compound  case  theory  remark  log10 of the pre-exponential of the product desorption step in s⁻¹ at 250 °C  250 °C desorption rate constant of the gaseous product, as log10(k/s⁻¹)
a-SiO2 with a surface OH coverage of 4.1 per nm²  reaction O-H* + Ge2H6 → O-GeH2(GeH3)* + H2, 1.45 nm² cell, gas at 10 Pa  transition-state theory on r²SCAN+rVV10  not checked against measurements; one patch of a glass that a learned potential made; the slab has a lower form  12.0  12.8